Simulation summary

1. AlN (aluminum nitride), Zn_Al-Y_Al, charge +1, spin 1, about C1 symmetry, nucleus: N with 3 Al at 1.91 Å and 1 Zn at 2.19 Å, 3.31 Å from the atom with the most spin: r2SCAN on HSE06 geometries (remark: in a test radical the isotropic part was over 25% off the all-electron value) isotropic ¹⁴N hfcc 14.2 MHz, dipolar hyperfine coupling T of ¹⁴N (A∥ = A_iso + 2T) 11.9 MHz